{"formula": "CoPdAl2", "sg": "P4/mmm", "xc": "r2SCAN meta-GGA", "⟨q_Bader⟩(Co) [e]": -2.04, "⟨q_Bader⟩(Pd) [e]": -1.70, "⟨q_Bader⟩(Al) [e]": 1.87}
{"formula": "Ba3Pd2Zn4", "sg": "C2/m", "xc": "r2SCAN meta-GGA", "reflectivity at 450 nm [%]": 48, "reflectivity at 550 nm [%]": 58, "reflectivity at 633 nm [%]": 62, "reflectivity at 650 nm [%]": 62}
{"formula": "MgMo2Si2", "sg": "P4/mbm", "xc": "r2SCAN meta-GGA", "Mo 4d orbital occupancy per atom": 5.8, "occupied Mo 4d band centre relative to E_F [eV]": -2.83, "Si 3p orbital occupancy per atom": 2.9, "occupied Si 3p band centre relative to E_F [eV]": -4.56}
{"formula": "SbAsSe3", "sg": "P21/m", "xc": "r2SCAN+rVV10", "valence band DOS mass [m_e]": 2.3, "effective density of states for holes at T = 300 K [per cm³]": 8.9e+19, "energy separation between the two highest valence bands [eV]": 0.20}